Computed values

Within rev-vdW-DF2, the reaction MoO2Br2* → MoOBr2* + O* on Mo(110) precovered with 23.2 B per nm² (1.12 nm² cell) (remark: this method missed its lab check on clean surfaces' barriers; a ligand has nearly left the adsorbed molecule) is found to have an activation barrier from the adsorbed reactant of 0.30 eV.
Within r2SCAN+rVV10//rev-vdW-DF2, the reaction Rh(cyclo[CCHCHCHCH])(cod)* → Rh(cod)* + cyclo[CCHCHCHCH]* on Rh(100) (cod: 1,5-cyclooctadiene) (remark: the same calculation in rev-vdW-DF2 missed its lab check; an adsorbate's ring lies on the surface, and has nearly left its metal) is found to have an activation barrier from the adsorbed reactant of 0.69 eV.
the reaction CH2C(CH2)NC* → CH2CCH2* + CN* on Ni-terminated δ-Ni2Si(100) (axes b < a < c) precovered with 7.6 Si per nm² (1.05 nm² cell) was studied in RPBE//rev-vdW-DF2 (remark: the barrier may be too high, as the path starts above the reactants' lowest state), where its activation barrier from the adsorbed reactant equals 1.27 eV, its reverse activation barrier from the separately adsorbed products equals 1.09 eV and its energy of the transition state less that on the clean surface, both relative to the gas equals 0.25 eV.
the reaction SiFI3* → SiI3* + F* on Co/Si-terminated CoSi2(110) was studied in r2SCAN+rVV10//rev-vdW-DF2 (remark: the same calculation in rev-vdW-DF2 missed its lab check; the path may rise further; only an estimate, as no saddle converged; further bonds break past the saddle), where its activation barrier from the adsorbed reactant equals 0.01 eV and its energy of the transition state relative to the gas-phase reactant equals -1.14 eV.
SiBrCH3* → CH3* + SiBr* on the Si-terminated ZrSi2(021) surface (c < a < b) was studied in r2SCAN+rVV10//rev-vdW-DF2 (remark: the same calculation in rev-vdW-DF2 missed its lab check), where its activation barrier from the adsorbed reactant equals 1.46 eV.
Within RPBE//rev-vdW-DF2, the reaction CH3OH* → CH3* + OH* on Ru(10-15) precovered with 1.2 dmpd per nm² (1.69 nm² cell, dmpd: 2,4-dimethylpentadienyl) is found to have an activation barrier from the adsorbed reactant of 1.54 eV, a reverse activation barrier from the separately adsorbed products of 2.76 eV and an energy of the transition state relative to the gas-phase reactant of 1.22 eV.
AlH(CH3)Cl(a) → AlH(CH3)(a) + Cl(a) on the Al-terminated (10-11) face of Ni2Al3 was studied in rev-vdW-DF2 (remark: this method missed its lab check; an earlier saddle may be higher), where its activation barrier from the adsorbed reactant equals 0.24 eV and its energy of the transition state relative to the gas-phase reactant equals -2.06 eV.
the reaction Ir(CH2CHCHCH2)(Cp)* → Ir(cyclo[CCHCHCHCH])(CH2CHCHCH2)* + H* on Ir(211) was studied in r2SCAN+rVV10//rev-vdW-DF2 (remark: the same calculation in rev-vdW-DF2 missed its lab check), where its activation barrier from the adsorbed reactant equals 0.30 eV and its energy of the transition state relative to the gas-phase reactant equals -4.81 eV.
Within r2SCAN+rVV10//rev-vdW-DF2, the reaction Ti(CH3)Cl3* → TiCl3* + CH3* on Si-terminated C54-TiSi2(111) precovered with 8.8 Si per nm² (1.36 nm² cell) (remark: the same calculation in rev-vdW-DF2 missed its lab check on clean surfaces' barriers) is found to have an activation barrier from the adsorbed reactant of 0.24 eV, an energy of the transition state relative to the gas-phase reactant of -0.25 eV and an energy of the transition state less that on the clean surface, both relative to the gas of 0.68 eV.
Within RPBE//rev-vdW-DF2, the reaction Al(CH3)2Cl* → Al(CH3)2* + Cl* on Al-terminated θ-CuAl2(001) precovered with 1.1 iPr-amd per nm² (1.83 nm² cell, iPr-amd: N,N'-diisopropylacetamidinate) is found to have an activation barrier from the adsorbed reactant of 0.22 eV and an energy of the transition state relative to the gas-phase reactant of 0.09 eV.
Within optB88-vdW//rev-vdW-DF2, the reaction Hf(N(CH3)2)4(NH3)* → Hf(N(CH3)2)3(NH3)* + N(CH3)2* on Hf/N-terminated HfN(100) (remark: the same calculation in rev-vdW-DF2 missed its lab check) is found to have an activation barrier from the adsorbed reactant of 0.72 eV.
the decomposition of surface-bound CH3CH(CH2)OH to surface-bound CH3C(CH2)OH and hydrogen adatom on Pt(111) was studied in r2SCAN+rVV10//rev-vdW-DF2 (remark: the same calculation in rev-vdW-DF2 missed its lab check), where its activation barrier from the adsorbed reactant equals 0.37 eV.
Within r2SCAN+rVV10//rev-vdW-DF2, *AlClF2 → *AlF2 + *Cl on the Al/Ru-terminated RuAl(110) facet (remark: the same calculation in rev-vdW-DF2 missed its lab check; the slab's lower magnetic state isn't used) is found to have an activation barrier from the adsorbed reactant of 0.12 eV and an energy of the transition state relative to the gas-phase reactant of -2.15 eV.
Within optB88-vdW//rev-vdW-DF2, SiH3Cl* → SiH3* + Cl* on the Si-terminated tetragonal WSi2(112) surface with 4.0 N(CH3)2/nm² preadsorbed (1.24 nm² cell) (remark: the same calculation in rev-vdW-DF2 missed its lab check on clean surfaces' barriers; the barrier may be too high, as the path starts above the reactants' lowest state) is found to have an activation barrier from the adsorbed reactant of 1.54 eV, a reverse activation barrier from the separately adsorbed products of 2.34 eV, an energy of the transition state relative to the gas-phase reactant of 1.13 eV and an energy of the transition state less that on the clean surface, both relative to the gas of 1.18 eV.
the dissociation of adsorbed SiBr2Cl to adsorbed SiBrCl and Br on Sc/Si-terminated ScSi(010) (unit cell with c < a < b) was studied in optB88-vdW//rev-vdW-DF2 (remark: the same calculation in rev-vdW-DF2 missed its lab check; the saddle has no imaginary mode on a rigid slab; the barrier may be too low, as DFT didn't follow the whole path), where its activation barrier from the adsorbed reactant equals 0.00 eV.
the reaction SiH2Br2* → SiH2Br* + Br* on Mo/Si-terminated tetragonal MoSi2(110) was studied in rev-vdW-DF2 (remark: this method missed its lab check; it probably has a faster way to split; the saddle is mainly another motion than the bond's breaking), where its activation barrier from the adsorbed reactant equals 0.27 eV and its energy of the transition state relative to the gas-phase reactant equals -1.89 eV.
the reaction CH3CNCH2* → CH3CN* + CH2* on Ni/Si-terminated NiSi(010) (axes b < a < c) was studied in RPBE//rev-vdW-DF2, where its activation barrier from the adsorbed reactant equals 1.01 eV.
the reaction Al(iPr-amd)Cl2* → Al(iPr-amd)Cl* + Cl* on Al-terminated NiAl(100) (iPr-amd: N,N'-diisopropylacetamidinate) was studied in optB88-vdW//rev-vdW-DF2 (remark: the same calculation in rev-vdW-DF2 missed its lab check), where its activation barrier from the adsorbed reactant equals 0.37 eV and its energy of the transition state relative to the gas-phase reactant equals -2.39 eV.
Within rev-vdW-DF2, MoOI(a) → MoO(a) + I(a) on the Si-terminated (110) face of Mo5Si3 (remark: this method missed its lab check) is found to have an activation barrier from the adsorbed reactant of 1.58 eV.
the transfer of one chlorine atom from AlCl3* to the surface, leaving AlCl2*, on Al3Sc(111) (Al/Sc-terminated, 4.3 preadsorbed N(CH3)2/nm²) (1.16 nm² cell) was studied in optB88-vdW//rev-vdW-DF2 (remark: the same calculation in rev-vdW-DF2 missed its lab check on clean surfaces' barriers; the layer rearranges into a higher form than its reference, and a lower one may exist; the saddle has no imaginary mode on a rigid slab; the surface itself rearranges), where its activation barrier from the adsorbed reactant equals 0.33 eV.